Calculated properties

crystal	functional	remark	energy of reaction with all species adsorbed separately [eV]
the reaction SiH2CH2CHCH2* → SiHCH2CHCH2* + H* on Co/Si-terminated CoSi(100)	optB88-vdW//rev-vdW-DF2	not checked against measurements	0.28